Calculated properties

Crystal & Symmetry & System & Functional & Remark & Result \\
\hline
aqueous-phase reaction of H2O with GeH₂(GeH₃)-GeH₃ (Ge cluster model) that breaks the Ge-Ge bond & - & no further explicit waters, etchant at 1 mol/L, direct path with no adduct & PBE0-D3(BJ)/SMD//B3LYP-D4 & this method missed its lab check; ωB97M-V's barriers for Ge and SiGe are far above those from measured etch rates & ΔG‡ at 25 °C (maximum rise in G from the reactants or any prior minimum) 195.7 kJ/mol; log10 k (Eyring, per bond, k in s⁻¹, 25 °C, pure water) -21.5 \\
adsorbed SiH₃SiH₂SiH₂ on the silicon-terminated (110) surface of Mo₃Si already bearing 3.0 CO per square nanometer & - & 1.35 nm² cell & rev-vdW-DF2 & this method missed its lab check on clean surfaces & formation energy relative to SiH₄(g) and H₂(g) -1.90 eV \\
TaN & P-62m & interstitial Fe & r²SCAN & - & QTAIM atomic charge q(Fe) -0.36 e; magnetic moment on the Fe atom 0 Bohr magnetons; Ω_rel 12.8 Å3; nearest Fe–N separation 1.93 angstrom; nearest Fe–Ta separation 2.11 angstrom \\
rhombohedral LaAlO3 & R-3c & Mg on Al's site next to interstitial H, in its lowest form at each charge & HSEsol & rough, as the host's stress is far from linear; not checked against measurements & shift per unit pressure of the (+1/0) defect level measured from the valence band edge, ET − EV -6 meV/GPa; pressure coefficient of the energy separation from the (+1/0) level up to the CBM -5 meV/GPa \\